Simulation summary

When Ni₆InGaN (space group I4̄m2, No. 119) is calculated with r²SCAN, the a-axis lattice constant is 5.244 Å, the unit-cell parameter c is 7.412 Å, the calculated density is 8.972 g/cm³ and the ⟨dNN⟩ is 2.043 Å.
We ran PBEsol on CdZnTe₂ (space group P4̄m2, No. 115) (+3% uniaxial strain parallel to [110]) and found that its volume per atom is 31.2 Å³/atom.
When monoclinic sodium nickelate ((001) plane strained biaxially by -0.75%) is calculated with LDA, the net spin moment is 0.25 Bohr magnetons per atom.
When CrCu₂ZnN (space group P4/mmm, No. 123) is calculated with PBEsol, the c13 is 101.9 GPa, the c33 is 390.9 GPa, the c44 is 66.31 GPa, the largest single-site spin moment (m_max) is 1.182 μB, the VRH Poisson's ratio is 0.302 and the isotropic aggregate VP is 5.831 km/s.
When SnGeSe₂ (space group C2, No. 5) is calculated with r²SCAN, the E_f is -0.28 eV/atom.
When CrBi4Te7 (space group C2/m) (-1.6% biaxial strain in the (010) plane) is calculated with r²SCAN, the DOS near EF (about ±0.4 eV) is 0.172 states/eV per atom, the spin polarization near the Fermi level is 81.16 %, the largest single-site spin moment (m_max) is 3.810 μB, the total energy per atom referenced to zero strain is 2.867 meV per atom and the average in-plane normal stress (+ tensile, − compressive) is -0.860 GPa.
When V2Fe3Pt3 (space group Pmmm) is calculated with PBEsol (remark: doubtful), the DOS near EF (about ±0.2 eV) is 0.606 states/eV per atom, the spin polarization near the Fermi level is -71.95 % and the largest single-site spin moment (m_max) is 2.491 μB.
We ran PET-OMat-S (machine-learned potential) on Ta2MnOs (space group P4/mmm) (remark: without LO-TO splitting) and found that its ω_max(Γ) is 214 cm⁻¹.
We ran r²SCAN on Pd6Au5In (space group P2/m) (on the lattice of Pd6Au5Ag) and found that its bulk modulus K is 175 GPa.
When NiGeO₃ (space group R32, No. 155) (R32-type order, 75% pairs of dissimilar atoms) is calculated with r²SCAN, the net spin moment is 0.40 Bohr magnetons per atom.
When Y₃ScO₆ (space group R3̄, No. 148) (at 4 GPa) is calculated with HSE06, the volume per atom is 13.7 Å³/atom.
When Ta₂TiSiC₄ (space group P3m1, No. 156) is calculated with PBEsol+DMFT, the largest local d moment surviving at long times in the paramagnet is 0.106 μB, the highest instantaneous on-site magnetic moment of the d electrons is 1.476 μB and the quasiparticle mass enhancement is 1.044.
When Pd₃Fe₇ (space group C2/m, No. 12) is calculated with r²SCAN, the DOS near EF (about ±0.2 eV) is 0.618 states/eV per atom, the spin polarization near the Fermi level is -61.05 % and the largest single-site spin moment (m_max) is 3.172 μB.
We ran MACE-MPA-0 (machine-learned potential) on TaNi (space group Pm-3m) (remark: doubtful: the cell is unstable against strain in DFT) and found that its c11 is 139.1 GPa, its c12 is 201.5 GPa and its c44 is 48.59 GPa.
We ran r²SCAN on Y₂TaN₃O (space group Immm, No. 71) and found that its E_f is -1.97 eV/atom.
We ran WC on MgAuSb (space group F4̄3m, No. 216) ((001) plane strained biaxially by +2%) and found that its DOS near EF (about ±0.2 eV) is 0.184 states/eV per atom and its mean magnitude of the group velocity on the Fermi surface is 7.019 10⁵ m/s.